DFT results

Compound, Space group, System, Theory, E_vac − EF [eV], experiment
diniobium carbide (10-10) surface, #164, 5.4 Å thick film, PBE, 3.38, -
indium bismuthide (100) surface, #129, 7.4 Å thick film, PW91, 4.04, -
hexagonal WC, P-6m2, "(11-20) surface, 7.3 Å film", PBE, 4.65, WC (P-6m2): work function 3.6 eV (298 K)
CoNiSi2, Pmm2, "(110) surface, 6.5 Å film", PBEsol, 4.91, -